[HISS] oxygen vacancy (V_O) in amorphous indium gallium zinc oxide with In:Ga:Zn = 2:1:2, 161-atom sample no. 7 (remark: a learned potential made the glass; not checked against measurements; the highest saddle's energy is only estimated): long-range migration barrier from the deepest site (charge +2) = 1.59 eV
[r²SCAN] interstitial H in amorphous Ga-Zn oxide (Ga:Zn = 1:5), 150-atom sample no. 1 (remark: a learned potential made the glass; the activation energy is too high, to judge by measurements): long-range migration barrier from the deepest site (charge +1) = 1.35 eV
[HSE06] vacant O site in amorphous In–Ga oxide (In:Ga = 1:5), mean over samples (remark: a learned potential made the glass; not checked against measurements): long-range migration barrier from the deepest site (charge +2) = 1.57 eV
[DD-PBE0] interstitial H in amorphous In-Ga oxide (In:Ga = 3:1), 180-atom sample no. 1 (remark: a learned potential made the glass; the activation energy is too high, to judge by measurements): long-range migration barrier from the deepest site (charge +1) = 1.33 eV
[r²SCAN] oxygen vacancy (V_O) in amorphous indium gallium zinc oxide with In:Ga:Zn = 2:1:3, 162-atom sample no. 5 (remark: a learned potential made the glass; not checked against measurements): long-range migration barrier from the deepest site (charge +2) = 1.41 eV
[r²SCAN] hydrogen interstitial (H_i) in amorphous InGaZnO4, 168-atom sample no. 4 (remark: a learned potential made the glass; the activation energy is too high, to judge by measurements): long-range migration barrier from the deepest site (charge +1) = 1.42 eV
[r²SCAN] oxygen vacancy (V_O) in amorphous indium gallium zinc oxide with In:Ga:Zn = 1:4:1, 174-atom sample no. 5 (remark: a learned potential made the glass; not checked against measurements): long-range migration barrier from the deepest site (charge +2) = 1.30 eV
[DD-PBE0] H_i defect in amorphous In-Ga-Zn oxide, cation ratio In:Ga:Zn = 2:3:1, 174-atom sample no. 6 (remark: a learned potential made the glass; the activation energy is too high, to judge by measurements): long-range migration barrier from the deepest site (charge +1) = 1.50 eV
[DD-PBE0] oxygen vacancy point defect in non-crystalline In2O3, 180-atom sample no. 5 (remark: a learned potential made the glass; not checked against measurements): long-range migration barrier from the deepest site (charge +2) = 1.15 eV
[HISS] interstitial H in amorphous Ga-Zn oxide (Ga:Zn = 1:1), 162-atom sample no. 8 (remark: a learned potential made the glass; the activation energy is too high, to judge by measurements): long-range migration barrier from the deepest site (charge +1) = 1.48 eV
[HSE06] interstitial H in amorphous In-Ga-Zn oxide (In:Ga:Zn = 4:1:1), 174-atom sample no. 4 (remark: a learned potential made the glass; the activation energy is too high, to judge by measurements): long-range migration barrier from the deepest site (charge +1) = 1.47 eV
[HSE06] oxygen vacancy (V_O) in amorphous indium gallium zinc oxide with In:Ga:Zn = 3:2:1, 174-atom sample no. 4 (remark: a learned potential made the glass; not checked against measurements; corrected for the glass's own relaxation; a lower path may be missing): long-range migration barrier from the deepest site (charge +2) = 1.60 eV
[HSE06] oxygen vacancy (V_O) in amorphous indium gallium zinc oxide with In:Ga:Zn = 4:2:3, 168-atom sample no. 2 (remark: a learned potential made the glass; not checked against measurements): long-range migration barrier from the deepest site (charge +2) = 1.30 eV
[HSE06] an O vacancy in amorphous In-Ga-Zn oxide (In:Ga:Zn = 1:1:4), mean over samples (remark: a learned potential made the glass; not checked against measurements): long-range migration barrier from the deepest site (charge +2) = 1.58 eV
[r²SCAN] H_i defect in amorphous In-Ga-Zn oxide, cation ratio In:Ga:Zn = 1:2:1, 171-atom sample no. 1 (remark: a learned potential made the glass; the activation energy is too high, to judge by measurements): long-range migration barrier from the deepest site (charge +1) = 1.42 eV
[HSE06] H_i defect in amorphous In-Ga-Zn oxide, cation ratio In:Ga:Zn = 3:1:2, 168-atom sample no. 6 (remark: a learned potential made the glass; the activation energy is too high, to judge by measurements; the highest saddle's energy is only estimated; corrected for the glass's own relaxation): long-range migration barrier from the deepest site (charge +1) = 1.11 eV